Simulation summary

[the Bethe-Salpeter equation (on r²SCAN's bands)] β-ZrNCl: binding energy of the lowest singlet exciton by the Bethe-Salpeter equation = 0.425 eV, height of the lowest singlet exciton above the lowest triplet = 41.0 meV
[r2SCAN] Ga1 Li1 Mg1 (P-3m1, #164): formation energy = -0.20 eV/atom
[r2SCAN] B1 Lu1 O3 (C2/m, #12), gap: HSE06, wavelength: 400, thickness: 500: calculated Kane energy of the transition across the least direct gap = 0.00 eV
[r2SCAN] Li1 O6 V2 W1 (R3, #146): density = 6.35 g/cm³, cohesive energy = 6.04 eV/atom
[PBEsol] Cu4 Ga2 Pd1 (R-3m, #166): magnetic moment = 0.00 μB/atom
[r2SCAN] MgPd2Cu (Fm-3m): formation energy = -0.48 eV/atom
[r²SCAN, for the best-conducting or the mean polarisation] Ca1 In2 Pt1 (Cmcm, #63): energy of the lowest plasmon for the best-conducting or the mean polarisation = 11.98 eV
[G0W0 with spin-orbit coupling] Cs2 I6 Sb1 Tl1 (I4/m, #87): calculated band gap = 1.48 eV